DFT results

Ni4HfZrSi4 [Cmmm] | MACE-MPA-0 (machine-learned potential) | VRH shear modulus G: 79.47 GPa | VRH Young's modulus: 204.5 GPa | maximum phonon frequency at Γ (simulation cell): 466.3 cm^-1 | Hill-averaged Poisson ratio: 0.287 | vL (polycrystal): 5.961 km/s | polycrystalline transverse sound velocity: 3.260 km/s